Computed values

Calculations on orthorhombic Ca2Cl3Cs2FH2 [Cmme] with r²SCAN+SOC yield a relative energy E_rel (reference: Fmmm ordering) of -2.646 meV/atom. With DFT-r2SCAN, we obtain for K2TeI2Br2 [Pmmn] a relative energy E_rel (reference: Fmmm ordering) of 5.999 meV/atom. Calculations on orthorhombic Nb2Ni [Fmmm] (Fmm2 order) with DFT-HSE06 (remark: doubtful: it includes the strain energy of another functional's geometry) yield a relative energy E_rel (reference: Fmmm ordering) of -0.005 meV/atom. Calculations on SrCa3Ir2Ag2N2 [Pmma] with OFR2 (remark: doubtful: it includes the strain energy of another functional's geometry) yield a relative energy E_rel (reference: Fmmm ordering) of -5.721 meV/atom. With HSE03+SOC, we obtain for orthorhombic In3PbRu2 [Pmna] (remark: doubtful: it includes the strain energy of another functional's geometry) a relative energy E_rel (reference: Fmmm ordering) of 4.960 meV/atom. With rMS-RPBEl, we obtain for orthorhombic Au4BiIn2Sb [Cmme] (remark: doubtful: it includes the strain energy of another functional's geometry) a relative energy E_rel (reference: Fmmm ordering) of 8.867 meV/atom. With DFT (LDA), we obtain for orthorhombic Li3NpS4 [Pmmm] (remark: doubtful: it includes the strain energy of another functional's geometry) a relative energy E_rel (reference: Fmmm ordering) of 100.3 meV/atom.